WC-type NbN, at 1.5 GPa / RPA@r²SCAN / enthalpy relative to the P63/mmc phase: -213.4 meV per atom